Computed values

When V₅MnSi₂ (P4̄m2) is calculated with LDA (remark: doubtful: the average over energy may be far from the value at the Fermi level itself, and can even change the other way), the electronic density of states near the Fermi level (within about 0.4 eV) is 0.893 states/eV per atom.
We ran r²SCAN on In₄PAsBi₂ (Amm2) and found that its bulk modulus K is 47 GPa.
We ran HSE06 on V₁₀Si₆C (P3̄1m) and found that its electronic density of states near the Fermi level (within about 0.4 eV) is 0.492 states/eV per atom.
When a neutral Si-on-Ge antisite (Si_Ge) (site 1 of 4) in GeSiC (P1) (48-atom cell, from the pure elements) is calculated with HSE06 (remark: doubtful: it includes the strain energy of another functional's geometry), the E_form is -0.29 eV.
We ran HSEsol on a Mo substitutional on Hf (Mo_Hf) in Hf₂NbPd₉ (P4/mmm) (1 in 4) and found that its electronic density of states near the Fermi level (within about 0.4 eV) is 0.248 states/eV per atom, its spin polarization around the Fermi energy is 57.97 %, its total spin moment per cell is 4.766 Bohr magnetons and its largest on-site spin moment is 2.750 Bohr magnetons.
When a neutral Na interstitial (Naᵢ) in NaBiZr₂O₆ (C2/m) (30-atom cell) is calculated with vdW-DF-C09, the total spin moment per cell is 1 Bohr magnetons and the largest on-site spin moment is 0.550 Bohr magnetons.
When La₂Bi₂O₄IBr₃ (I4mm) is calculated with vdW-DF-C09 (remark: doubtful: it includes the strain energy of another functional's geometry), the formation energy is -2.32 eV/atom.
When ordered Mo₀.₅W₀.₅Pt (C2/m) is calculated with EAM (force field), the highest phonon frequency at q = 0 for the cell used in the calculation is 181.3 cm⁻¹ and the ΔH_mix relative to MoPt (Pmma) and WPt (Pmma) is -2.402 meV/atom.
We ran PBEsol on a BaSr₂Pd(001) slab (Cmcm) (20.7 Å film) and found that its surface formation energy is 0.40 J m-2.
When an YSeF(112̄0) slab (P6₃/mmc) (5.9 Å film) is calculated with HSE06, the VBM depth below vacuum is 6.46 eV.
When a Bi substitutional on Sb (Bi_Sb) in TiNiSb (F4̄3m) (1 in 8) is calculated with vdW-DF2, the electronic density of states near the Fermi level (within about 0.4 eV) is 1.515 states/eV per atom.
When YRuSi (P4/nmm) is calculated with PBEsol, the bulk modulus K is 113 GPa.